{"compound": "orthorhombic ZrNiIr intermetallic", "space_group": "No. 74", "method": "mBEEF", "E_f [eV/atom]": -0.7}
{"compound": "monoclinic ZnBa₂NAs", "space_group": "No. 11", "method": "PET-MAD-S 1.6 (machine-learned potential)", "E_f [eV/atom]": -1.0}
{"compound": "Ta3W3Al2", "space_group": "R32", "method": "PET-OMAD-S (machine-learned potential)", "E_f [eV/atom]": -0.1}
{"compound": "Ag2SnTe3", "space_group": "Cmc21", "method": "DFT (PBEsol)", "E_f [eV/atom]": -0.1}
{"compound": "tetragonal ordered HgS₀.₅Se₀.₅", "space_group": "No. 122", "method": "r2SCAN meta-GGA", "remark": "doubtful: it includes the strain energy of another functional's geometry", "E_f [eV/atom]": -0.3}
{"compound": "tetragonal Np₃ThO₄Se₄", "space_group": "No. 107", "method": "DFT (PBEsol)", "E_f [eV/atom]": -2.3}
{"compound": "orthorhombic V₄Ni₂Pd intermetallic", "space_group": "No. 65", "method": "r2SCAN+rVV10", "E_f [eV/atom]": -0.1}
{"compound": "orthorhombic Au₃Cu intermetallic", "space_group": "No. 59", "method": "r2SCAN+SOC", "remark": "doubtful: it includes the strain energy of another functional's geometry", "E_f [eV/atom]": 0.0, "lab value": "Au3Cu (phase not stated): formation enthalpy = -16.1 kJ/mol (298 K)"}